Computed values

gamma-MgH2 by r2SCAN meta-GGA → net spin moment 0.00 μ_B/atom
NaMnB2O5 (P1, triclinic) by r2SCAN+U → volume per atom 10.6 Å^3/atom
TiAgZn (P63/mmc, hexagonal) by r2SCAN meta-GGA → ΔEf -0.06 eV per atom
Mg2PtO4 (Imma, orthorhombic) by r2SCAN meta-GGA → net spin moment 0.00 μ_B/atom